Hf2Ta5 [No. 139] by PET-OMAD-S (machine-learned potential) → elastic constant C44 35.74 GPa, Poisson's ratio (Hill average) 0.403, longitudinal speed of sound in a polycrystal 3.275 km/s, transverse speed of sound in a polycrystal 1.321 km/s, elastic Debye temperature 167.7 K
La2Ni2O7 [No. 227] by HISS → elastic constant C44 118.2 GPa, Poisson's ratio (Hill average) 0.289, longitudinal speed of sound in a polycrystal 7.133 km/s, transverse speed of sound in a polycrystal 3.886 km/s, elastic Debye temperature 567.5 K
HfVSi [P4/nmm] by SevenNet-0 (machine-learned potential) → elastic constant C44 62.01 GPa, Poisson's ratio (Hill average) 0.396
F3K2LiMoO3 [No. 146] by PET-OMat-S (machine-learned potential) → elastic constant C44 12.82 GPa, Poisson's ratio (Hill average) 0.348, longitudinal speed of sound in a polycrystal 4.138 km/s, transverse speed of sound in a polycrystal 1.998 km/s, elastic Debye temperature 266.0 K
TaCo5Zn4 [P4/mmm] by DFT (PBEsol) (remark: doubtful: the cell is unstable against strain in DFT) → elastic constant C44 109.0 GPa, Poisson's ratio (Hill average) 0.330
AlNiPb [No. 216] by WC → elastic constant C44 31.28 GPa, Poisson's ratio (Hill average) 0.328, longitudinal speed of sound in a polycrystal 4.032 km/s, transverse speed of sound in a polycrystal 2.041 km/s, elastic Debye temperature 257.5 K
Ce6IrO12 [R-3] by SevenNet-l3i5 (machine-learned potential) → elastic constant C44 56.51 GPa, Poisson's ratio (Hill average) 0.336, longitudinal speed of sound in a polycrystal 5.468 km/s, transverse speed of sound in a polycrystal 2.719 km/s, elastic Debye temperature 370.1 K
CoCr4IrSi2 [No. 115] by SevenNet-l3i5 (machine-learned potential) → elastic constant C44 130.1 GPa, Poisson's ratio (Hill average) 0.370, longitudinal speed of sound in a polycrystal 6.333 km/s, transverse speed of sound in a polycrystal 2.878 km/s, elastic Debye temperature 422.8 K
gadolinium fluoride [No. 176] by DFT (r2SCAN) → elastic constant C44 49.02 GPa, largest spin moment on one atom 6.882 μB, Poisson's ratio (Hill average) 0.293, longitudinal speed of sound in a polycrystal 4.263 km/s, transverse speed of sound in a polycrystal 2.305 km/s, elastic Debye temperature 316.9 K
GePt4Te5 [No. 166] by PET-OMat-S (machine-learned potential) → elastic constant C44 59.52 GPa, Poisson's ratio (Hill average) 0.341, longitudinal speed of sound in a polycrystal 3.479 km/s, transverse speed of sound in a polycrystal 1.708 km/s, elastic Debye temperature 202.2 K
AsI6MgNa [No. 149] by SevenNet-l3i5+D3(BJ) (machine-learned potential) → elastic constant C44 8.12 GPa, Poisson's ratio (Hill average) 0.316, longitudinal speed of sound in a polycrystal 2.733 km/s, transverse speed of sound in a polycrystal 1.418 km/s, elastic Debye temperature 144.2 K
Nb8V [No. 139] by PET-MAD-S 1.6 (machine-learned potential) → elastic constant C44 7.67 GPa, Poisson's ratio (Hill average) 0.437, longitudinal speed of sound in a polycrystal 4.098 km/s, transverse speed of sound in a polycrystal 1.367 km/s, elastic Debye temperature 177.6 K
GaNaS2 [No. 122] by PET-OMAD-S (machine-learned potential) → elastic constant C44 20.43 GPa, Poisson's ratio (Hill average) 0.322, longitudinal speed of sound in a polycrystal 4.291 km/s, transverse speed of sound in a polycrystal 2.197 km/s, elastic Debye temperature 259.2 K
NaPbLaBr6 [P3] by PET-MAD-S 1.6 (machine-learned potential) → elastic constant C44 21.31 GPa, Poisson's ratio (Hill average) 0.304, longitudinal speed of sound in a polycrystal 3.198 km/s, transverse speed of sound in a polycrystal 1.698 km/s, elastic Debye temperature 183.7 K
BCaNPd [No. 129] by DFT (PBEsol) → elastic constant C44 62.46 GPa, Poisson's ratio (Hill average) 0.271, longitudinal speed of sound in a polycrystal 6.526 km/s, transverse speed of sound in a polycrystal 3.657 km/s, elastic Debye temperature 512.7 K
CrNbPt6 [No. 123] by SevenNet-l3i5 (machine-learned potential) → elastic constant C44 71.19 GPa, Poisson's ratio (Hill average) 0.372, longitudinal speed of sound in a polycrystal 4.090 km/s, transverse speed of sound in a polycrystal 1.846 km/s, elastic Debye temperature 247.7 K